* Ag2Au3La2Pd4Pt in Pm: DFT-r2SCAN electronic density of states near the Fermi level (within about 0.4 eV) 0.308 states/eV per atom, max. Γ phonon freq. (computed cell) 243.1 1/cm, mixing energy relative to LaPd2Pt2Ag and LaPd2Au2Ag in the Imm2 structure -7.620 meV/atom
* Cu3Mg3S4Te2 in P3m1, at 4 GPa: SCAN electronic density of states near the Fermi level (within about 0.4 eV) 0.520 states/eV per atom
* Rh5Ru in P2/m: PBEsol+SOC electronic density of states near the Fermi level (within about 0.4 eV) 1.230 states/eV per atom
* C3Nb2V in P4/mmm: OFR2 electronic density of states near the Fermi level (within about 0.4 eV) 0.487 states/eV per atom
* As4Hf3 in I-43d: DFT-PBEsol electronic density of states near the Fermi level (within about 0.4 eV) 0.211 states/eV per atom
* AgF4Sr in I4/mcm, on the lattice of CaAgF4: DFT-HSE06 electronic density of states near the Fermi level (within about 0.4 eV) 0.446 states/eV per atom
* GeSiY2 in Amm2: rev-vdW-DF2 electronic density of states near the Fermi level (within about 0.4 eV) 0.534 states/eV per atom
* Al2IrTi in Cmmm: DFT-PBEsol (remark: doubtful: it relaxed to a cell whose proportions differ from the given one's by over 8%) electronic density of states near the Fermi level (within about 0.4 eV) 0.632 states/eV per atom, max. Γ phonon freq. (computed cell) 385.2 1/cm
* SrRuFeGe2 in F222: BEEF-vdW electronic density of states near the Fermi level (within about 0.4 eV) 0.731 states/eV per atom, spin polarization near the Fermi level -43.36 %, largest single-site spin moment (m_max) 2.054 μB
* Mg6NbPb3Ti2 in C2/m: DFT-r2SCAN electronic density of states near the Fermi level (within about 0.4 eV) 0.609 states/eV per atom, max. Γ phonon freq. (computed cell) 294.0 1/cm, mixing energy relative to Mg2TiPb and Mg2NbPb in the P4/mmm structure -0.269 meV/atom
* AuV2 in P-1: DFT-r2SCAN electronic density of states near the Fermi level (within about 0.4 eV) 0.972 states/eV per atom
* AlGa5N4P2 in P3m1: DFT-HSE06 electronic density of states near the Fermi level (within about 0.4 eV) 0.034 states/eV per atom
* CoNi2Pt6Zn3 in C2/m, on the lattice of Mg3Pt6CoNi2: GAM (remark: doubtful: it relaxed to a cell whose proportions differ from the given one's by over 8%) electronic density of states near the Fermi level (within about 0.4 eV) 0.956 states/eV per atom, spin polarization near the Fermi level -65.45 %, largest single-site spin moment (m_max) 2.202 μB
* Nb4Pt in Fmmm: DFT-PBEsol electronic density of states near the Fermi level (within about 0.4 eV) 0.996 states/eV per atom, max. Γ phonon freq. (computed cell) 237.2 1/cm
* CoNi3Si8 in Pm-3m, -2.25% uniaxial strain along [110]: DFT (LDA) electronic density of states near the Fermi level (within about 0.4 eV) 0.171 states/eV per atom, strain energy per atom 4.618 meV/atom, uniaxial stress (+ tensile, − compressive) -5.186 GPa
* Ag3AuBi4Sr4 in Cm: DFT-HSE06 electronic density of states near the Fermi level (within about 0.4 eV) 0.034 states/eV per atom
* BiSb3Sc4Se4 in I4mm: DFT-PBEsol electronic density of states near the Fermi level (within about 0.4 eV) 0.437 states/eV per atom
* A15 Fe in Pm-3n: DFT-PBEsol electronic density of states near the Fermi level (within about 0.4 eV) 1.341 states/eV per atom, spin polarization near the Fermi level 41.85 %, max. Γ phonon freq. (computed cell) 370.7 1/cm, largest single-site spin moment (m_max) 2.131 μB; vs observed: Fe (γ, Fm-3m): ordered moment = 0.7 μB (for Fe, neutron diffraction)
* W3Ta8Mo in Immm, at 16 GPa: DFT (LDA) electronic density of states near the Fermi level (within about 0.4 eV) 0.883 states/eV per atom
* HfMn3Ti2V6 in Immm, -3.6% biaxial strain in the (001) plane: DFT (LDA) electronic density of states near the Fermi level (within about 0.4 eV) 1.035 states/eV per atom
* Au2BaGaIn in F222: vdW-DF3-opt1 electronic density of states near the Fermi level (within about 0.4 eV) 0.554 states/eV per atom
* delta′-NNb: BEEF-vdW electronic density of states near the Fermi level (within about 0.4 eV) 0.223 states/eV per atom
* As3In7N3Sb in Imm2, -2.4% uniaxial strain along [001]: r2SCAN+D3(BJ) electronic density of states near the Fermi level (within about 0.4 eV) 0.109 states/eV per atom, strain energy per atom 1.626 meV/atom, uniaxial stress (+ tensile, − compressive) -0.873 GPa
* rock-salt InN in Fm-3m: DFT (LDA) electronic density of states near the Fermi level (within about 0.4 eV) 0.164 states/eV per atom